Within HSE06+rVV10 on r2SCAN+rVV10 geometries, single Re atom on freestanding graphene with a divacancy whose 4 edge carbons each bind a single H (remark: the same calculation in r2SCAN+rVV10 missed its lab check; a lower state that displaces an atom of the sheet isn't counted) is found to have an energy relative to an adatom on the pristine sheet (at its deepest site) of -2.48 eV.

one rhenium atom on free-standing monolayer 1H-MoS2 with a vacancy of one molybdenum and three of its sulfur neighbours (cut from the upper face) was studied in rev-vdW-DF2 on r2SCAN+rVV10 geometries (remark: the same calculation in r2SCAN+rVV10 missed its lab check), where its energy relative to an adatom on the pristine sheet (at its deepest site) equals -6.61 eV.

single Re atom on freestanding monolayer 1H-WS2 with a V_W defect was studied in HSE06+rVV10 on r2SCAN+rVV10 geometries (remark: the same calculation in r2SCAN+rVV10 missed its lab check), where its energy relative to an adatom on the pristine sheet (at its deepest site) equals -12.39 eV.

Within HSE06+rVV10 on r2SCAN+rVV10 geometries, one Re atom on a free-standing trigonal-prismatic (1H) WSe2 monolayer lacking one Se atom in the upper face and the Se atom directly beneath it (remark: the same calculation in r2SCAN+rVV10 missed its lab check) is found to have an energy relative to an adatom on the pristine sheet (at its deepest site) of -3.83 eV and an energy relative to an adatom on the pristine sheet (at the transition state for passing through) of -2.53 eV.

Within rev-vdW-DF2 on r2SCAN+rVV10 geometries, one Re atom on free-standing monolayer h-BN with a single N vacancy (remark: the same calculation in r2SCAN+rVV10 missed its lab check) is found to have an energy relative to an adatom on the pristine sheet (at its deepest site) of -5.38 eV and an energy relative to an adatom on the pristine sheet (at the transition state for passing through) of -1.69 eV.